[HISS] missing O atom with 2 H atoms added, near the boundary of amorphous HfO2 on amorphous In2O3, in the amorphous HfO2, 5.4 Å away from interface 1 (remark: one site in one model; a metastable level in HSE06; the same calculation in HSE06 missed its lab check): transition level above valence band of amorphous In2O3 (+1/0) = 1.88 eV